DFT results

When aqueous Si-N scission with HF as the etching species (Si(CH3)3-NHSiH3 cluster for SiCN) (3 extra explicit H2O, [etchant] = 1 M, associative pathway) is calculated with PBE0-D3(BJ)/SMD//B3LYP-D4 (remark: this method missed its lab check; ωB97M-V's Si-N barriers are far below those from measured etch rates), the activation free energy at 25 °C (largest rise from the reactants or any earlier minimum) is 48.3 kJ mol⁻¹ and the log10 of the pseudo-first-order Eyring rate constant per bond in s⁻¹ at 25 °C and 1 mol/L etchant is 4.3.
When the aqueous oxidation of the Si-Si bond of Si(OH)3-SiH3 (a cluster model of silicon) by H2O2 with HF (3 further explicit waters, etchant at 1 mol/L, its parts already together, multistep oxidation) is calculated with ωB97M-V/SMD//B3LYP-D4 (remark: this method missed its lab check), the activation free energy at 25 °C (largest rise from the reactants or any earlier minimum) is 98.6 kJ mol⁻¹ and the log10 of the per-bond transition state theory rate in s⁻¹ at 25 °C with 1 M preformed etchant complex is -4.5.
We ran r2SCAN-D4/SMD//B3LYP-D4 on aqueous Sc-N scission with HF as the etching species (Sc(OH)2(H2O)-NHSc(OH)2(H2O) cluster for ScN) (explicit solvation by 3 further H2O, 1 mol dm⁻³ etchant, mechanism in which the metal first coordinates the new ligand) (remark: this method missed its lab check; the metal has fewer neighbors than in many solids, so may react far more easily than its film; the metal may hold too few waters; ωB97M-V's barriers on metals are below measured ones; forms with a further bridge, which can be much lower, were left out) and found that its activation free energy at 25 °C (largest rise from the reactants or any earlier minimum) is 56.5 kJ mol⁻¹ and its log10 of the pseudo-first-order Eyring rate constant per bond in s⁻¹ at 25 °C and 1 mol/L etchant is 2.9.
We ran LC-ωPBE-D3(BJ)/SMD//B3LYP-D4 on Si-C bond breaking by acid hydrolysis (H3O⁺, aqueous) in the Si(OSiH3)2(OH)-CH3 cluster model of a low-dielectric-constant organosilicate (with 3 extra explicit water molecules and 1 M etchant, via a direct route with no adduct, other than the lowest route identified) (remark: this method missed its lab check; rough, as a constrained structure stands in for a saddle; probably too high, as the hydronium must stay beside the bond) and found that its activation free energy at 25 °C (largest rise from the reactants or any earlier minimum) is 194.7 kJ mol⁻¹.
When the aqueous cleavage of the Ga-O bond of Ga(OH)2(H2O)-OSn(OH)3 (a cluster model of an oxide of In, Ga, Zn or Sn, such as IGZO or ITO) by F⁻ (explicit solvation by 3 further H2O, 1 mol dm⁻³ etchant, mechanism in which the metal first coordinates the new ligand) is calculated with r2SCAN-D4/SMD//B3LYP-D4 (remark: this method missed its lab check; the metal has fewer neighbors than in many solids, so may react far more easily than its film; the metal may hold too few waters; ωB97M-V's barriers on metals are below measured ones; forms with a further bridge, which can be much lower, were left out), the activation free energy at 25 °C (largest rise from the reactants or any earlier minimum) is 23.8 kJ mol⁻¹ and the log10 of the pseudo-first-order Eyring rate constant per bond in s⁻¹ at 25 °C and 1 mol/L etchant is 8.6.
When the oxidation of the Si–H bond in Si(OH)3-H by H2O2 in aqueous solution (multistep oxidation in 1 M etchant with 3 extra explicit solvent waters) is calculated with DLPNO-CCSD(T)/CBS//B3LYP-D4 plus ωB97M-V/SMD solvation (remark: this method missed its lab check), the activation free energy at 25 °C (largest rise from the reactants or any earlier minimum) is 126.2 kJ mol⁻¹ and the log10 of the pseudo-first-order Eyring rate constant per bond in s⁻¹ at 25 °C and 1 mol/L etchant is -9.3.
We ran ωB97M-V/SMD//B3LYP-D4 on Si–Si bond breaking by F⁻ attack on Si(OH)3-SiH2OH in water (cluster model for Si) (3 extra explicit H2O, [etchant] = 1 M, associative pathway) (remark: this method missed its lab check; a lower path may exist) and found that its activation free energy at 25 °C (largest rise from the reactants or any earlier minimum) is 55.2 kJ mol⁻¹, its log10 of the pseudo-first-order Eyring rate constant per bond in s⁻¹ at 25 °C and 1 mol/L etchant is 3.1 and its base-10 logarithm of the second-order rate constant per bond in L/(mol·s) from the Eyring equation at 25 °C and infinite dilution is 3.1.
When hydrolytic Si–O cleavage facilitated by aqueous F⁻ in a Si(OSiH3)F2-OSiH3 cluster representing SiO2 (3 extra explicit H2O, [etchant] = 1 M, associative pathway) is calculated with r2SCAN-D4/SMD//B3LYP-D4 (remark: this method missed its lab check), the activation free energy at 25 °C (largest rise from the reactants or any earlier minimum) is 39.0 kJ mol⁻¹ and the log10 of the pseudo-first-order Eyring rate constant per bond in s⁻¹ at 25 °C and 1 mol/L etchant is 6.0.
When Ge–H bond scission by HF2⁻(aq) in the GeH(GeH3)(OH)-H cluster model of germanium (3 additional explicit water molecules, 1 M etchant, associative pathway, not the lowest path found) is calculated with PBE0-D3(BJ)/SMD//B3LYP-D4 (remark: this method missed its lab check; rough, as a constrained structure stands in for a saddle; ωB97M-V's barriers for Ge and SiGe are far above those from measured etch rates), the activation free energy at 25 °C (largest rise from the reactants or any earlier minimum) is 117.3 kJ mol⁻¹.
We ran DLPNO-CCSD(T)/CBS//B3LYP-D4 plus ωB97M-V/SMD solvation on the aqueous cleavage of the Ge-Si bond of GeHF2-SiH3 (a cluster model of SiGe) by HF (3 further explicit waters, etchant at 1 mol/L, direct path with no adduct) (remark: this method missed its lab check; ωB97M-V's barriers for Ge and SiGe are far above those from measured etch rates) and found that its activation free energy at 25 °C (largest rise from the reactants or any earlier minimum) is 206.3 kJ mol⁻¹ and its log10 of the pseudo-first-order Eyring rate constant per bond in s⁻¹ at 25 °C and 1 mol/L etchant is -23.3.
We ran ωB97M-V/SMD//B3LYP-D4 on the aqueous cleavage of the Zn-O bond of Zn(OH)(H2O)2-OGa(OH)2(H2O) (a cluster model of an oxide of In, Ga, Zn or Sn, such as IGZO or ITO) by H3PO4 (3 further explicit waters, etchant at 1 mol/L, a path on which the metal first binds the new group) (remark: this method missed its lab check; the metal has fewer neighbors than in many solids, so may react far more easily than its film; the metal may hold too few waters; ωB97M-V's barriers on metals are below measured ones; forms with a further bridge, which can be much lower, were left out) and found that its activation free energy at 25 °C (largest rise from the reactants or any earlier minimum) is 19.9 kJ mol⁻¹ and its log10 of the pseudo-first-order Eyring rate constant per bond in s⁻¹ at 25 °C and 1 mol/L etchant is 9.3.
When Ge-Ge bond cleavage by HF in the germanium cluster model GeH2F-GeH3 in water (3 extra explicit H2O, [etchant] = 1 M, associative pathway) is calculated with PBE0-D3(BJ)/SMD//B3LYP-D4 (remark: this method missed its lab check; ωB97M-V's barriers for Ge and SiGe are far above those from measured etch rates), the activation free energy at 25 °C (largest rise from the reactants or any earlier minimum) is 139.2 kJ mol⁻¹ and the log10 of the pseudo-first-order Eyring rate constant per bond in s⁻¹ at 25 °C and 1 mol/L etchant is -11.6.
When Ge–H oxidation in Ge(SiH3)(OH)2–H (SiGe model cluster) by HO2⁻(aq) (etchant conc. 1 M, single-step oxidation, 3 added explicit H₂O) is calculated with LC-ωPBE-D3(BJ)/SMD//B3LYP-D4 (remark: this method missed its lab check; ωB97M-V's barriers for Ge and SiGe are far above those from measured etch rates), the activation free energy at 25 °C (largest rise from the reactants or any earlier minimum) is 126.6 kJ mol⁻¹ and the log10 of the pseudo-first-order Eyring rate constant per bond in s⁻¹ at 25 °C and 1 mol/L etchant is -9.4.
We ran LC-ωPBE-D3(BJ)/SMD//B3LYP-D4 on the aqueous oxidation of the Ge-Ge bond of GeH(SiH3)2-GeH3 (a cluster model of SiGe) by HO2⁻ (with 3 extra explicit solvent waters and 1 molar etchant, an alternative (concerted oxidation) to the lowest-lying pathway found) (remark: this method missed its lab check; ωB97M-V's barriers for Ge and SiGe are far above those from measured etch rates) and found that its activation free energy at 25 °C (largest rise from the reactants or any earlier minimum) is 148.2 kJ mol⁻¹.
When aqueous Si-N scission with H3PO4 as the etching species (Si(NH2)3-N(CH3)SiH3 cluster for SiCN) (3 extra explicit H2O, [etchant] = 1 M, associative pathway) is calculated with ωB97M-V/SMD//B3LYP-D4 (remark: this method missed its lab check; probably overstates the barrier, as another protonated group would leave first; ωB97M-V's Si-N barriers are far below those from measured etch rates), the activation free energy at 25 °C (largest rise from the reactants or any earlier minimum) is 50.3 kJ mol⁻¹ and the log10 of the pseudo-first-order Eyring rate constant per bond in s⁻¹ at 25 °C and 1 mol/L etchant is 4.0.
We ran ωB97M-V/C-PCM//B3LYP-D4 on the aqueous cleavage of the Si-O bond of Si(OH)3-OH by NH2O⁻ (3 further explicit waters, etchant at 1 mol/L, associative path) (remark: this method missed its lab check) and found that its activation free energy at 25 °C (largest rise from the reactants or any earlier minimum) is 70.1 kJ mol⁻¹ and its log10 of the pseudo-first-order Eyring rate constant per bond in s⁻¹ at 25 °C and 1 mol/L etchant is 0.5.
We ran ωB97M-V/C-PCM//B3LYP-D4 on the aqueous oxidation of the Si-Si bond of SiH2(OH)-Si(SiH3)(GeH3)2 (a cluster model of SiGe) by peracetic acid (3 further explicit waters, etchant at 1 mol/L, multistep oxidation) (remark: this method missed its lab check) and found that its activation free energy at 25 °C (largest rise from the reactants or any earlier minimum) is 101.9 kJ mol⁻¹ and its log10 of the pseudo-first-order Eyring rate constant per bond in s⁻¹ at 25 °C and 1 mol/L etchant is -5.1.
When the oxidative attack of Cl2 on the Si–Si bond of SiH2(SiH3)–SiH3 (a cluster representing silicon) in water (etchant conc. 1 M, single-step oxidation, 3 added explicit H₂O) is calculated with ωB97M-V/C-PCM//B3LYP-D4 (remark: this method missed its lab check), the activation free energy at 25 °C (largest rise from the reactants or any earlier minimum) is 106.2 kJ mol⁻¹ and the log10 of the pseudo-first-order Eyring rate constant per bond in s⁻¹ at 25 °C and 1 mol/L etchant is -5.8.
When the aqueous cleavage of the Si-Si bond of Si(SiH3)F2-SiH3 (a cluster model of silicon) by HF (4 further explicit waters, etchant at 1 mol/L, associative path) is calculated with PBE0-D3(BJ)/SMD//B3LYP-D4 (remark: this method missed its lab check), the activation free energy at 25 °C (largest rise from the reactants or any earlier minimum) is 74.4 kJ mol⁻¹ and the log10 of the pseudo-first-order Eyring rate constant per bond in s⁻¹ at 25 °C and 1 mol/L etchant is -0.2.
We ran LC-ωPBE-D3(BJ)/SMD//B3LYP-D4 on aqueous Si–Cl bond breaking by H2O with HF as promoter in SiH2(SiH3)–Cl (cluster model for Si following halogen-based etching) (with 3 extra explicit water molecules and 1 M etchant, via a direct route with no adduct, other than the lowest route identified) (remark: this method missed its lab check) and found that its activation free energy at 25 °C (largest rise from the reactants or any earlier minimum) is 47.4 kJ mol⁻¹.
When the hydrolysis of the Ge–H bond in the germanium cluster model GeH(GeH3)2–H in aqueous solution (1 further explicit water, in pure water, direct path with no adduct) is calculated with LC-ωPBE-D3(BJ)/SMD//B3LYP-D4 (remark: this method missed its lab check; ωB97M-V's barriers for Ge and SiGe are far above those from measured etch rates), the activation free energy at 25 °C (largest rise from the reactants or any earlier minimum) is 220.4 kJ mol⁻¹ and the per-bond log10 TST rate (rate in s⁻¹) in water alone at T = 25 °C is -25.8.
We ran ωB97M-V/C-PCM//B3LYP-D4 on neutral aqueous hydrolysis of Ga(OH)2(H2O)–AsH2 (a cluster mimicking GaAs) at the Ga–As bond (no further explicit waters, etchant at 1 mol/L, hydrolysis) (remark: this method missed its lab check; the metal has fewer neighbors than in many solids, so may react far more easily than its film; the metal may hold too few waters; ωB97M-V's barriers on metals are below measured ones) and found that its activation free energy at 25 °C (largest rise from the reactants or any earlier minimum) is 103.3 kJ mol⁻¹ and its per-bond log10 TST rate (rate in s⁻¹) in water alone at T = 25 °C is -5.3.
We ran ωB97M-V/SMD//B3LYP-D4 on Si–F bond cleavage in SiH3-F by H2O in aqueous solution (neat H₂O, associative path, 3 added explicit H₂O) (remark: this method missed its lab check) and found that its activation free energy at 25 °C (largest rise from the reactants or any earlier minimum) is 64.9 kJ mol⁻¹ and its per-bond log10 TST rate (rate in s⁻¹) in water alone at T = 25 °C is 1.4.
When Ge-Ge bond cleavage in GeH2(GeH3)-GeH3 (a cluster model of germanium) by H2F3⁻ in aqueous solution (adduct-free direct pathway, 1 M etchant, 3 added explicit waters) is calculated with ωB97M-V/SMD//B3LYP-D4 (remark: this method missed its lab check; ωB97M-V's barriers for Ge and SiGe are far above those from measured etch rates), the activation free energy at 25 °C (largest rise from the reactants or any earlier minimum) is 147.8 kJ mol⁻¹, the log10 of the pseudo-first-order Eyring rate constant per bond in s⁻¹ at 25 °C and 1 mol/L etchant is -13.1 and the base-10 logarithm of the second-order rate constant per bond in L/(mol·s) from the Eyring equation at 25 °C and infinite dilution is -13.1.